PdAs2O6 (P-31m), (11-20) surface, 4.9 Å film / DFT-PBEsol / electron affinity (EA): 5.72 eV
TlSe-type KInS₂, (101) surface, 12.6 Å thick layer / DFT (LDA) / electron affinity (EA): 2.82 eV